CoPt₃Al₄ (R3), at a pressure of 1.5 GPa | r²SCAN | ΔV/V -0.753 %
Ga₄AlBN₆ (R3), at a pressure of 4 GPa | HSE06 | ΔV/V -1.741 %
InGaZnO₄ (R3m), at a pressure of 8 GPa | r²SCAN | ΔV/V -3.983 %
B₃N₂As (P3m1), at a pressure of 6 GPa | r²SCAN | ΔV/V -2.392 %
FeCu4S4 (I-42m), at 1.5 GPa | r²SCAN | ΔV/V -1.671 %
K2CdSnS4 (I-42m), at 6 GPa | r²SCAN | ΔV/V -14.43 %
Y₂AsN (P4/mmm), at a pressure of 2.5 GPa | r²SCAN | ΔV/V -2.290 %
WSTe (R3m), at 2 GPa | rev-vdW-DF2 | ΔV/V -3.765 %
InGa₂Al₃Sb₆ (P3m1), at a pressure of 2 GPa | HSE06 | ΔV/V -3.436 %
ScCd3AlO6 (R3m), at 8 GPa | HSE06 | ΔV/V -5.087 %
Al₅AsSb₄ (R3m), at a pressure of 1.5 GPa | r²SCAN | ΔV/V -2.401 %
BaZnO₂ (Cmcm), at a pressure of 10 GPa | r²SCAN | ΔV/V -7.941 %